First-principles data

## monoclinic SnCrF₇ in P2₁/c, monoclinic
r2SCAN+U+rVV10 results
largest atomic moment: 2.39 μB
magnetisation: 0.00 T
lead of parallel spins over the best other order: -5 meV per magnetic atom

## triclinic NbAlInSe₅ in P1, triclinic
r2SCAN+rVV10 results
largest atomic moment: 0.50 μB
magnetisation: 0.00 T
lead of parallel spins over the best other order: -14 meV per magnetic atom

## tetragonal Ti₂CaO₄ in I4₁/a, tetragonal
r2SCANh results
largest atomic moment: 0.66 μB
magnetisation: 0.00 T
lead of parallel spins over the best other order: -25 meV per magnetic atom

## NbV5Au2 in P-4m2
r²SCAN results
largest atomic moment: 1.45 μB
magnetisation: 0.00 T
size of the spin polarisation at Fermi level: 0.00 %
lead of parallel spins over the best other order: -80 meV per magnetic atom

## tetragonal Mn₇O₁₂P in I4₁/acd, tetragonal
r2SCAN+U results
largest atomic moment: 4.29 μB
magnetisation: 1.63 T
size of the spin polarisation at Fermi level: 100 %
lead of parallel spins over the best other order: 15 meV per magnetic atom

## orthorhombic Zn₂Mn₃Ge₅ in Cmcm, orthorhombic
r²SCAN results
remark: the magnetic order is undecided
largest atomic moment: 3.49 μB
magnetisation: 0.00 T
size of the spin polarisation at Fermi level: 0.00 %
lead of parallel spins over the best other order: -37 meV per magnetic atom

## Cs4Li2Cu5GaF24 in P2/m
r2SCAN+U results
remark: the magnetic order is undecided
largest atomic moment: 1.21 μB
magnetisation: 0.04 T
lead of parallel spins over the best other order: -64 meV per magnetic atom

## orthorhombic Ta₂MnCoTe₄ in Pmn2₁, orthorhombic
r2SCAN+rVV10 results
remark: the magnetic order is undecided
largest atomic moment: 3.33 μB
magnetisation: 0.23 T
size of the spin polarisation at Fermi level: 44 %
lead of parallel spins over the best other order: 0.0 meV per magnetic atom

## monoclinic AlTiY₂ in P2₁/m, monoclinic
r²SCAN results
largest atomic moment: 0.99 μB
magnetisation: 0.03 T
size of the spin polarisation at Fermi level: 1 %
lead of parallel spins over the best other order: -27 meV per magnetic atom

## FeCrTe5 in P21/c
r2SCAN+rVV10 results
largest atomic moment: 3.24 μB
lead of parallel spins over the best other order: -46 meV per magnetic atom

## cubic Ga₈Zn₇AgSc₄₈C₁₆ in Fm3̄m, cubic
r²SCAN results
largest atomic moment: 0.20 μB
magnetisation: 0.03 T
size of the spin polarisation at Fermi level: 6 %

## tetragonal NiRbO₂ in I4̄2d, tetragonal
r2SCAN+U results
largest atomic moment: 1.80 μB
magnetisation: 0.00 T
lead of parallel spins over the best other order: -217 meV per magnetic atom

## stannite-type copper cobalt germanium sulfide
r²SCAN results
largest atomic moment: 2.25 μB
magnetisation: 0.00 T
lead of parallel spins over the best other order: -28 meV per magnetic atom

## monoclinic Au₂Mn₂O₅ in C2/m, monoclinic
r2SCAN+U results
largest atomic moment: 3.35 μB
magnetisation: 0.00 T
lead of parallel spins over the best other order: -7 meV per magnetic atom

## orthorhombic Al₃CuO₆ in Pna2₁, orthorhombic
r²SCAN results
largest atomic moment: 1.04 μB
magnetisation: 0.00 T
lead of parallel spins over the best other order: -9 meV per magnetic atom

## tetragonal Cu₂SrO₃ in I4₁/amd, tetragonal
r2SCAN+U results
largest atomic moment: 0.62 μB
magnetisation: 0.00 T
lead of parallel spins over the best other order: -26 meV per magnetic atom